DFT results

We ran ωB97M-V/SMD//B3LYP-D4 on the breaking of the Ge-O bond in a cluster model of GeO, Ge(OH)-OGeOH, on reaction with H$_3$PO$_4$ in the aqueous phase (plus 3 explicit H2O, etchant conc. 1 M, proceeding associatively) (remark: this method missed its lab check; no saddle was found, so a constrained structure stands in for it) and found that its electronic energy of the Ge–O bond-forming first transition state with respect to the separated reactants is -50.9 kJ mol⁻¹ and its electronic energy of the third transition state relative to the separated reactants (Ge-O forms and Ge-O breaks) is -72.4 kJ/mol.
We ran ωB97M-V/SMD//B3LYP-D4 on the cleavage of the Si–O bond in Si(OH)$_3$-OH by aqueous H$_2$PO$_4$⁻ (plus 3 explicit H2O, etchant conc. 1 M, proceeding associatively) (remark: this method missed its lab check) and found that its electronic energy of the Si–O bond-forming first transition state with respect to the separated reactants is -23.8 kJ mol⁻¹, its E$_{el}$(INT1, adduct) − E$_{el}$(separated reactants) is -32.2 kJ mol⁻¹, its ΔE(TS2, 2 H transfers) relative to separated reactants is -4.2 kJ mol⁻¹, its electronic energy of the second intermediate (adduct) relative to the isolated reactants is -22.2 kJ mol⁻¹ and its electronic energy ΔE of the third reaction intermediate (adduct) measured from the separated reactants is -20.8 kJ mol⁻¹.
When cleavage of the Si-C bond in SiF$_3$-CH$_2$NH$_2$ by aqueous HF$_2$⁻, a cluster model for as-deposited and plasma-treated low-k dielectrics (plus 3 explicit H2O, etchant conc. 1 M, proceeding associatively) is calculated with ωB97M-V/SMD//B3LYP-D4 (remark: this method missed its lab check; no saddle was found, so a constrained structure stands in for it), the electronic energy of the Si–F bond-forming first transition state with respect to the separated reactants is -47.3 kJ mol⁻¹.
When the aqueous cleavage of the Si-N bond of Si(OSiH3)3-NHSiH3 (a cluster model of silicon oxynitride) by HO2⁻ (keeping its O-O bond) (plus 3 explicit H2O, etchant conc. 1 M, proceeding associatively) is calculated with ωB97M-V/SMD//B3LYP-D4 (remark: this method missed its lab check), the electronic energy of the Si–O bond-forming first transition state with respect to the separated reactants is -47.5 kJ mol⁻¹, the E$_{el}$(INT1, adduct) − E$_{el}$(separated reactants) is -83.0 kJ mol⁻¹, the electronic energy of the second saddle point (H transfer) relative to the separated-reactant asymptote is -39.5 kJ mol⁻¹, the electronic energy of the second intermediate (adduct) relative to the isolated reactants is -49.0 kJ mol⁻¹, the ΔE(TS3, Si–N cleavage) relative to isolated reactants is -37.3 kJ mol⁻¹ and the ΔE$_{elec}$ of the product complex vs. separated reactants is -105.0 kJ mol⁻¹.
We ran ωB97M-V/SMD//B3LYP-D4 on Si–Si bond cleavage in the silicon cluster model SiH$_3$-SiH$_3$ by NH$_2$O⁻ in aqueous solution (plus 3 explicit H2O, etchant conc. 1 M, proceeding associatively) (remark: this method missed its lab check; no saddle was found, so a constrained structure stands in for it) and found that its electronic energy of the Si–O bond-forming first transition state with respect to the separated reactants is -32.8 kJ mol⁻¹.
We ran ωB97M-V/SMD//B3LYP-D4 on aqueous-phase Si–N bond scission by F⁻/NH$_4$⁺ in the SiN_x model cluster Si(NH$_2$)F$_2$-NHSiH$_3$ (3 additional explicit water molecules, 1 M preassociated etchant, associative pathway) (remark: this method missed its lab check; the vibrations don't confirm a saddle) and found that its electronic energy of the Si–F bond-forming first transition state with respect to the separated reactants is -27.7 kJ mol⁻¹.
When H$_3$O⁺-assisted hydrolysis of SiF$_3$–OSi(OH)$_3$ (a cluster mimicking SiO$_2$) at the Si–O bond in water (plus 6 explicit H2O, etchant conc. 1 M, proceeding associatively) is calculated with ωB97M-V/SMD//B3LYP-D4 (remark: this method missed its lab check; no saddle was found, so a constrained structure stands in for it; probably too high, as the hydronium must stay beside the bond), the electronic energy ΔE of transition state 1 (hydrogen transfer and Si–O bond formation) referenced to the free reactants is -28.4 kJ mol⁻¹.
When Si–Ge bond cleavage in SiF$_3$-Ge(GeH$_3$)$_3$ (a cluster model of SiGe) by HF$_2$⁻ in aqueous solution (plus 3 explicit H2O, etchant conc. 1 M, proceeding associatively) is calculated with ωB97M-V/SMD//B3LYP-D4 (remark: this method missed its lab check; no saddle was found, so a constrained structure stands in for it), the electronic energy of the Si–F bond-forming first transition state with respect to the separated reactants is -30.3 kJ mol⁻¹.
When the reaction in water in which H$_2$O$_2$, acting with HF, oxidizes the Ge–Si bond of GeH$_3$-SiH$_3$ (a molecular model of SiGe) (3 extra waters included explicitly, relative to the preassociated etchant at 1 M, multistep oxidation path) is calculated with ωB97M-V/SMD//B3LYP-D4 (remark: this method missed its lab check; no saddle was found, so a constrained structure stands in for it), the electronic energy of the Si–O bond-forming first transition state with respect to the separated reactants is 63.6 kJ mol⁻¹.